compound	case	method	Bader charge on Cl in the ground state [e]	atoms-in-molecules (AIM) charge on Cl with the core vacancy present and its charge counted [e]
chlorinated monoclinic HfO2(-111), with 2.3 terminal Cl and 6.9 bridging Cl per nm²	surface Cl atom (bonded to 3 Hf; 1.0 Å below the surface's top heavy atom; one of 3 alike)	r2SCAN on r2SCAN+rVV10 geometries	-0.65	0.01